DFT results

formula, space group, method, remark, E_form [eV atom⁻¹]
LiCaFeO3, C2, DFT (PBEsol), doubtful: it relaxed to a cell whose proportions differ from the given one's by over 8%, -2.0
BaSrHf2O6, R3m, r2SCAN meta-GGA, doubtful, -3.7
Sn3Bi2Se6, P-31m, r2SCAN meta-GGA, -, -0.4
CaMg2Ir, Cmcm, PET-OMAD-S (machine-learned potential), -, -0.3
AgCuO2, P21/c, MACE-MPA-0 (machine-learned potential), -, -0.5
Ag8Ga, I4/mmm, r2SCAN+SOC, -, 0.0
K2Li2SrP2, R-3m, rSCAN, doubtful: it includes the strain energy of another functional's geometry, -0.7
Fe3Co4Si, I41/amd, MACE-MPA-0 (machine-learned potential), -, -0.2